Computed values

Crystal  Space group  Case  Functional  Remark  Result
Ti3AlC  Pm-3m  Br substituting for C, 25% Br  hybrid DFT (HSE06)  -  average DOS within approximately ±0.4 eV of the Fermi level 0.524 states/eV per atom
CuPb2  Fm-3m  -  DFT (r2SCAN)  -  K0 56 GPa
Nb4Co3Ni5  Amm2  -  DFT (r2SCAN)  doubtful: it includes the strain energy of another functional's geometry  energy relative to the composition-weighted average of NbCo2 and NbNi2 in their P63/mmc forms 6.448 meV per atom
FePd5Cu6  Immm  -  GAM  -  magnetic moment 0.33 μB/atom
Hf5TiN5  C2/m  neutral N monovacancy (VN) (site 3 of 3), 33-atom supercell, referenced to the pure elements  hybrid DFT (HSE06)  doubtful: it includes the strain energy of another functional's geometry  ΔEf 3.61 eV
Cu3As2O8  P-1  Bi substituting for As (BiAs), 1 out of 4  vdW-DF2  not the ground state; doubtful: the moment doesn't fit the electron count, so bands are partly filled on this k-mesh  theoretical maximum gap around the Fermi energy 1.606 eV; theoretical occupied-unoccupied gap 0.000 eV
Zn3S2Se  Cmc2_1  In substituting for Zn (InZn) (site 3 of 3), x_In = 16.7%  hybrid DFT (HSE06)  doubtful: the moment doesn't fit the electron count, so bands are partly filled on this k-mesh  theoretical maximum gap around the Fermi energy 1.407 eV; theoretical occupied-unoccupied gap 0.000 eV; total spin moment ms of the cell 0.748 μ_B; highest spin magnetic moment among all atomic sites 0.231 μ_B
KTlCu2Cl4  I222  (100) surface, 11.0 Å film  WC  -  CBM depth below vacuum 3.40 eV
Ba3AuAg3  C2/m  (100) facet, 11.2 Å thin film  optB88-vdW  -  average DOS within approximately ±0.2 eV of the Fermi level 0.607 states/eV per atom
Sc4AuSe3  P2/c  (010) surface, 7.7 Å film  hybrid DFT (HSE06)  doubtful: it includes the strain energy of another functional's geometry  surface energy 1.26 J/m2
WPt2Cu  P4/mmm  (110) facet, 7.8 Å thin film  DFT-PBEsol  -  surface energy 2.73 J/m2
NbRuRhAl  P4mm  (110) facet, 6.3 Å thin film  vdW-DF3-opt2  doubtful: it includes the strain energy of another functional's geometry  surface energy 2.32 J/m2